First-principles data

We ran transition-state theory on r²SCAN+rVV10 on the reaction O-SiH3* + MeNH2 → O-SiH2(NHMe)* + H2 (co-reactant's ligand exchange; following O-H* + SiH3(NiPr2) → O-SiH3* + HNiPr2; the grafted Si is bonded to one O of the surface) on low-cristobalite SiO2(101) carrying 4.9 single (Q³) SiOH groups per 100 Å² (periodic cell with a 1.63 nm² cross section) (remark: this method missed its lab check on barriers; a higher saddle may lie on the way) and found that its common logarithm of the reaction rate in s⁻¹ per open site under 1 Torr of reactant gas at 200 °C is -4.3, its common logarithm of the reaction rate in s⁻¹ per open site under 1 Torr of reactant gas at 300 °C is -3.6, its common logarithm of the reaction rate in s⁻¹ per open site under 1 Torr of reactant gas at 400 °C is -3.2, its log10 of the rate constant (s⁻¹) for reaction from the adsorbed state at 100 °C is -5.4, its log10 of the rate constant (s⁻¹) for reaction from the adsorbed state at 200 °C is -2.2 and its log10 of the rate constant (s⁻¹) for reaction from the adsorbed state at 300 °C is -0.1.